Compound; Space group; Case; Theory; Remark; Result
Lu2Ni2Al; Immm; r2SCAN structure, axes a < b < c; HSE; -; "ρ₀λ product along a (constant mean free path approximation) 9.23 ×10⁻¹⁶ Ω m²; ρ₀λ product along b (constant mean free path approximation) 30.8 ×10⁻¹⁶ Ω m²; ρ₀λ product along c (constant mean free path approximation) 13.4 ×10⁻¹⁶ Ω m²; ρλ product (constant mean free path, from the direction-averaged conductivity) 13.9 ×10⁻¹⁶ Ω m²"
monoclinic gallium(III) oxide; -; oxygen interstitial (O_i), charge +1, spin 1/2, about C1 symmetry, nucleus: Ga with 4 O at 1.79 to 2.05 Å, 2.39 Å from the atom with the most spin; DD-PBE0 on HSE06 geometries; -; "⁶⁹Ga nuclear quadrupole coupling eQV_zz/h 77.7 MHz; Voronoi atomic spin population ρ -0.002 electrons"
the reaction TiCpCl3* + H* → TiCl3* + CpH* on Si-terminated TiSi(210) (axes b < c < a); -; -; optB88-vdW//rev-vdW-DF2; "the same calculation in rev-vdW-DF2 missed its lab check; the saddle is only one stage's, and another may be higher; a lower path, on which other bonds change too, may exist; a much lower path may exist; DFT didn't follow the whole path"; reaction barrier referenced to the separately adsorbed reactants 1.41 eV
polar orthorhombic (Pca21) HfO2 with Sc on 12.5% of the cation sites and Ta on 12.5% of the cation sites; -; stress-free, one quasi-random Hf24Sc4Ta4O64 cell, uniform polarization reversal with the polar and spacer layers swapping roles; r2SCAN+rVV10; -; "mean anion shift relative to the cation sublattice 0.572 angstrom; average dynamical charge per anion along the switching path -1.95 e"
NH3 adsorbed on GaN(0001), with H on three in four of the top Ga atoms; -; associative (non-dissociative) adsorption at 0.95 nm⁻²; r2SCAN+rVV10; the slab has an unscreened polarization field; "surface preparation energy (distortion to the adsorption geometry) 0.28 eV; adsorbate distortion energy 0.01 eV; adsorbate-surface interaction energy relative to the deformed fragments -2.30 eV; Ec^nl contribution to E_ads -0.17 eV; ΔE_ZPE on adsorption 0.13 eV; highest adsorbate harmonic frequency 3499 1/cm"
complex between the products InCl2I and HCl of the gas-phase InCl3 + HI protolysis; -; singlet spin state; ωB97X-D3(BJ); -; "ΔS(298 K, 1 bar) relative to separated reactants -110.4 J/(mol K); Hirshfeld group charge Q of the atoms originating from the first reactant -0.02 e"
Al-terminated CsCl-type NiAl(100) with one surface Al vacancy per cell; -; 131 Å² surface cell; PBEsol + Boltzmann transport; the same calculation in r2SCAN missed its lab check on pure metals; "surface diffuseness 1 − p (0 = fully specular) 0.272; Δρ·d per surface, thick-film limit 3.12 μΩ cm nm; diffuse electron scattering cross section per defect 32.7 Å²; defect-induced increase in the resistivity-thickness product, scaled to a defect density of 1 nm⁻² 3.75 μΩ cm nm"
amorphous Si3N4 with 4.3 NH2 and 4.3 NH per nm²; -; "HfCl4 adsorbed on a full inhibitor layer of butylamine (bound by BuNH2 → C4H11N*; 1.7 per nm²), 1.16 nm² cell, gas at 10 Pa"; transition-state theory on ωB97M-V//r2SCAN+rVV10; "not checked against measurements; one patch of a glass that a learned potential made; the slab has a lower form; with estimated vibrations"; log10 θeq of the intact molecule at 250 °C, neglecting reactions 0.0
Ti on Hf's site in a stack of monoclinic HfO2(001) between TiN(111) electrodes; -; 2.8 Å from the electrode's outer plane at interface 1, at a site bonded to 6 O, 6.3×10¹³ per cm²; r²SCAN; one site in one model; "defect-induced gain in Bader electrons of the electrode -0.12; shortest bond distance from the Ti atom, to a neighboring O 1.99 angstrom; qB(Ti), the net Bader charge 1.91 e"
rock-salt zirconium nitride; -; interstitial oxygen diffusion, path: the lowest for long-range travel; r²SCAN; not checked against measurements; "diffusion energy barrier 2.39 eV; pressure derivative of the migration barrier, dE_m/dP 3.4 Å³; lowest slope of migration energy vs. tensile biaxial strain in the (001) plane among hop orientations -431 meV/%; biaxial strain sensitivity of the activation energy for migration, (001) plane, tension positive, signed maximum over orientations 86 meV/%; lower limit over orientations of the slope of hopping barrier versus tensile strain, uniaxial loading along [100] -178 meV/%; (∂Em/∂ε)_max over orientations, uniaxial stress along [100], tension positive 248 meV/%"
orthorhombic antipolar Hf0.5Zr0.5O2 (space group No. 61, Pbca) containing magnesium on 3.12% of its cation sites and charge-balancing oxygen vacancies on 1.56% of its O sites; -; in-plane lattice fixed to the polar phase's (001) plane at -3% biaxial strain, most stable orientation of this phase, one Zr16Hf15MgO63 special quasirandom structure; LDA; not checked against measurements; energy relative to the polar o-phase (Pca2_1) film -86.1 meV per formula unit
polar orthorhombic (Pca21) Hf0.5Zr0.5O2 with Ga on 6.25% of the cation sites and Ta on 6.25% of the cation sites; -; stress-free, one quasi-random Hf14Zr14Ga2Ta2O64 cell, uniform polarization reversal through the tetragonal structure; GGA-PBEsol; not checked against measurements; "barrier height for polarization switching 37.3 meV per formula unit; reaction energy of polarization switching, E_final − E_initial, without dopant rearrangement 2.2 meV per formula unit; spontaneous polarization Ps (half the switched charge along c) 50.4 μC/cm²"
the gas-phase ion-pair formation e⁻ + CdMe2 → CdMe⁺ + CH3⁻ + e⁻; -; -; r2SCAN-D4//ωB97X-D3(BJ); not checked against measurements; thermochemical threshold Eth(0 K) 9.71 eV
Ir(111)-(2×2)-O (θ = 1/4, fcc sites); -; "surface Ir atom (bonded to 9 Ir, and to N of the adsorbate; 1.2 Å below the adsorbate-free surface's top heavy atom) beside intact adsorbed NH3, θ = 0.98 nm⁻²"; r2SCAN on r2SCAN+rVV10 geometries; -; "ground-state q_Bader(Ir) 0.12 e; Q_Bader of Ir (final state, incl. core-hole charge) -0.04 e"
hafnon (hafnium silicate); -; complex formed by nitrogen on the oxygen site and an oxygen vacancy defect (NO–VO), charge +2, spin 1/2, about Cs symmetry, nucleus: O with 1 Si at 1.63 Å and 2 Hf at 2.09 to 2.35 Å, 2.91 Å from the atom with the most spin, mean of 2 alike; DD-PBE0 on HSE06 geometries; -; "isotropic hyperfine parameter a for ¹⁷O -5.19 MHz; anisotropic ¹⁷O hyperfine coupling constant b (A∥ = a + 2b) -2.50 MHz; ¹⁷O CQ -2.85 MHz; Voronoi atomic spin population ρ 0.014 electrons"
amorphous phase of Si2N2O; -; one Ar atom, site of lowest insertion energy in one supercell, nearest atom of the unperturbed glass 2.65 Å from its center, tightest contact Ar–N 2.79 Å; rev-vdW-DF2 on r2SCAN+rVV10 geometries; "not checked against measurements; a learned potential made the glass; bonds of the glass change; counted from a lower form of the glass"; energy of solution from the gas phase (negative if energetically favourable) 0.35 eV
orthorhombic HfSi (hafnium monosilicide); Pnma, No. 62; (101)-oriented surface, outer planes as cut: Si/Si/HfSi/Hf at depths of 0.0/0.8/1.2/2.3 Å, axes: 6.9 × 3.8 × 5.2 Å; r2SCAN+rVV10//rev-vdW-DF2; not checked against measurements; surface energy σ (at mid-range chemical potentials) 2.37 J/m2
excess La atom in a SiC:H dielectric with 42% H; -; charge q = +3, EF − E_VBM = Eg/2, mean of the per-cell minimum-energy sites; PBEsol on r2SCAN geometries; "not checked against measurements; the glass is a bond-switching model"; "heat of solution relative to bulk La 2.83 eV; E_sol (ref. free La atom) -1.91 eV"
short-circuited Ir/o-HfO2/Ir heterostructure (polar Pca2_1 phase, all layers (111)-oriented); -; 6 cation planes thick, fcc Ir strained to fit the film, abrupt single-domain model, polarization counted from cubic fluorite, at the interface that the polarization points away from; r2SCAN+rVV10; not checked against measurements; "O(film)–Ir(electrode) contacts per unit interface area 6.7 per nm²; closest O(film)···Ir(electrode) contact 1.98 angstrom; average O(film)–Ir(electrode) contact distance 2.07 angstrom; Hf(film)–Ir(electrode) contacts per unit interface area 29.0 per nm²; closest Hf(film)···Ir(electrode) contact 3.00 angstrom; average Hf(film)–Ir(electrode) contact distance 3.44 angstrom"
low-density a-InGaZnO4 (ρ = 4.75 g/cm³); -; "O atom (bonded to 1 In, 1 Ga and 1 Zn; 2.91 Å from the defect) at interstitial H (charge -1; as H on metal; nearest metals Ga at 1.5 Å, Ga at 3.2 Å and In at 4.0 Å)"; r²SCAN; "not checked against measurements; a learned potential made the glass; usually not the lowest form at this charge; without the cell's charged background, about 0.2 eV higher per unit of positive charge; with the core hole its sign may differ"; "O 1s XPS binding energy shift (initial-state approximation) referenced to the mean of all O sites in the defect-free film -0.44 eV; defect-induced initial-state shift in the O 1s binding energy of the same atom -0.15 eV"
α-cristobalite SiO2(101) with 4.9 F per nm²; -; "etch step (*O)SiF3 + H2O(g) → *OH + SiF3(OH)(g) (H2O breaking the last Si-O back bond; once the site has reacted with 2 HF), 1.63 nm² cell"; r2SCAN+rVV10; -; "slab HOMO energy vs. vacuum before the reaction step -9.17 eV; slab conduction band minimum (CBM) including surface states, relative to vacuum, before reaction -2.26 eV; change in outward dipole moment per cell from the initial surface to the transition state 0.06 e Å"
monoclinic HfZrO4 (HZO); Pc, No. 7; complex formed by tantalum on the hafnium site and an oxygen interstitial (Ta_Hf–O_i), polar orthorhombic phase, Hf and Zr in alternate (001) planes, charge +1, at a 3-fold site of O, C1 symmetry, atom: the defect's O, with 1 O, 2 Zr and 1 Hf as neighbours; r²SCAN; -; "on-site IFC along the stiffest principal axis (rest of the lattice fixed) 28.9 eV/Å²; on-site force constant along the intermediate principal axis (all other atoms fixed) 18.2 eV/Å²; minimum principal value of the onsite force-constant tensor Φii (all other atoms clamped) 4.91 eV/Å²"
amorphous In-Ga-Zn oxide (In:Ga:Zn = 1:3:6); -; "O atom (bonded to 1 Ga and 3 Zn; 3.89 Å from the defect) at an O vacancy holding two H (charge 0; as two H on metals; the missing O was bonded to 1 In, 1 Ga and 1 Zn; nearest metals Ga at 2.2 Å, Zn at 2.2 Å, In at 2.3 Å, Zn at 3.3 Å and Zn at 3.5 Å)"; LAK on r2SCAN geometries; "such values missed their lab check; a learned potential made the glass"; electric quadrupole coupling constant C_Q of the O-17 nucleus -2.42 MHz
substrate-free ZrO2 film with a thickness of 8 cation layers, cut parallel to the (111) plane of the polar Pca21 crystal; -; polar c axis, optimized in-plane lattice constants, as-cut surface areas used, unpassivated; LDA on r2SCAN+rVV10 geometries; not checked against measurements; "parent-crystal ΔE vs. bulk monoclinic (P21/c) 40.1 meV per cation; electron potential energy in vacuum outside the positive polar surface minus that outside the negative one -2.47 eV"